Relaxed structures from a DFT study of the reaction Si2H6* + F* → SiH3SiH2* + HF* on Si-terminated IrSi(011) (axes b < a < c) precovered with 5.1 F per nm²

They can include metastable forms and reference structures, such as a clean host or a free molecule. Learned potentials proposed many of the starting structures, and made any amorphous part.

A slab (F8Ir48Si48), relaxed in rev-vdW-DF2 with the first 48 atoms held:
104
Lattice="13.176 0 0 -5.5698 11.9409 0 0 0 25" pbc="T T F"
Si 6.923 2.416 6
Si -0.296 2.818 6
Si 2.237 5.401 6
Si 8.194 5.803 6
Si -2.449 8.386 6
Si 3.507 8.788 6
Si 6.04 11.371 6
Si -1.179 11.774 6
Ir 0.398 0.6 6.788
Ir 4.62 2.107 6.788
Ir 8.888 3.585 6.788
Ir -0.066 5.092 6.788
Ir 4.201 6.571 6.788
Ir 8.423 8.078 6.788
Ir -0.485 9.556 6.788
Ir 3.737 11.063 6.788
Ir 6.696 0.194 7.05
Ir 10.963 1.672 7.05
Ir 2.009 3.179 7.05
Ir 6.277 4.657 7.05
Ir -2.677 6.164 7.05
Ir 1.59 7.643 7.05
Ir 5.812 9.15 7.05
Ir -3.096 10.628 7.05
Si 2.703 0.961 7.837
Si 8.66 1.364 7.837
Si 11.193 3.947 7.837
Si 3.973 4.349 7.837
Si 6.506 6.932 7.837
Si -0.713 7.334 7.837
Si 1.82 9.917 7.837
Si 7.777 10.319 7.837
Si 12.434 0.724 8.916
Si 5.215 1.126 8.916
Si 7.747 3.709 8.916
Si 0.528 4.111 8.916
Si 3.061 6.694 8.916
Si 9.018 7.096 8.916
Si -1.625 9.68 8.916
Si 4.331 10.082 8.916
Ir 10.131 0.415 9.704
Ir 1.222 1.894 9.704
Ir 5.444 3.401 9.704
Ir 9.712 4.879 9.704
Ir 0.758 6.386 9.704
Ir 5.025 7.864 9.704
Ir -3.929 9.371 9.704
Ir 0.339 10.849 9.704
Ir 7.506 1.5 9.879
Ir -1.372 2.959 9.879
Ir 2.82 4.485 9.879
Ir 7.118 5.944 9.879
Ir -1.867 7.47 9.879
Ir 2.431 8.929 9.879
Ir 6.623 10.456 9.879
Ir -2.255 11.914 9.879
Si 3.505 2.267 10.701
Si 9.504 2.642 10.701
Si -1.181 5.252 10.701
Si 4.817 5.628 10.701
Si 7.308 8.238 10.701
Si 0.131 8.613 10.701
Si 2.622 11.223 10.702
Si -4.556 11.598 10.701
Si 0.126 2.086 11.931
Si 6.082 2.488 11.931
Si 8.616 5.071 11.931
Si 1.396 5.473 11.93
Si 3.929 8.056 11.931
Si -3.291 8.458 11.931
Si -0.758 11.041 11.93
Si 5.199 11.444 11.931
Ir 6.849 0.257 12.482
Ir 10.956 1.838 12.481
Ir 2.163 3.243 12.481
Ir 6.269 4.823 12.481
Ir -2.524 6.228 12.482
Ir 1.583 7.808 12.48
Ir 5.966 9.213 12.481
Ir -3.103 10.793 12.481
Ir 4.159 1.305 12.712
Ir 8.356 2.828 12.712
Ir -0.528 4.29 12.713
Ir 3.67 5.813 12.713
Ir 7.962 7.275 12.712
Ir -1.016 8.798 12.713
Ir 3.276 10.261 12.713
Ir 7.473 11.783 12.713
Si 9.048 0.612 13.586
Si 1.858 0.996 13.586
Si 4.362 3.596 13.586
Si 10.347 3.981 13.586
Si -0.324 6.582 13.586
Si 5.661 6.966 13.586
Si 8.165 9.567 13.586
Si 0.974 9.952 13.585
F 9.21 0.586 15.182
F 1.765 1.133 15.182
F 4.525 3.57 15.182
F 10.253 4.117 15.182
F -0.16 6.556 15.183
F 5.569 7.102 15.182
F 8.329 9.54 15.182
F 0.882 10.089 15.182
